Calculated properties

HSE06 hybrid DFT run on CdMgZnTe3 in No. 8 (remark: doubtful: it includes the strain energy of another functional's geometry) finished: enthalpy of mixing ΔH_mix from the Imm2 end members CdZn2Te3 and CdMg2Te3 = 4.983 meV atom⁻¹